Simulation summary

* Zr3TiSi4 in Pm, -3% uniaxial strain along [010]: r2SCAN longest center-to-vertex distance in the Si coordination polyhedron 2.992 angstrom, mean strain normal to the load axis 0.903 %
* GeCrTe<sub>3</sub>, 2D sheet, both in-plane lattice constants changed by +3.2%: PBE highest spin moment of any atom 3.515 Bohr magnetons
* Hf3ZrSe7Te, sheet: PBEsol cell parameter a 3.722 angstrom, lattice parameter b 12.95 angstrom, average nearest-neighbor distance ⟨d<sub>NN</sub>⟩ 2.668 angstrom, geometric thickness (center to center of the outermost atoms) 3.492 angstrom, shortest Hf–neighbor distance in the first coordination shell 2.636 angstrom, longest center-to-vertex distance in the Hf coordination polyhedron 2.891 angstrom
* CdZn3O4 in Pm, +2% uniaxial strain along [010], other dimensions held: PBEsol energy relative to the unstrained structure 2.528 meV/atom, σ<sub>uniaxial</sub> (tensile > 0) 3.370 GPa